First-principles data

We ran r²SCAN on a Zn atom (bonded to 4 O at 1.89 to 2.07 Å) in amorphous indium gallium zinc oxide with an atomic ratio of In:Ga:Zn = 1:3:6 (melt-quench model no. 7, without defects) (remark: such values missed their lab check; a learned potential made the glass) and found that its quadrupole coupling C_Q of ⁶⁷Zn is 15.4 MHz and its field-gradient asymmetry η is 0.21.

When a Zn atom (bonded to 4 O at 1.92 to 1.99 Å) (the higher in coupling of 2 such) in amorphous indium zinc oxide with an atomic In:Zn ratio of 1:3 (melt-quench model no. 6, without defects) is calculated with HSE06 on r2SCAN geometries (remark: such values missed their lab check; a learned potential made the glass), the quadrupole coupling C_Q of ⁶⁷Zn is 19.8 MHz.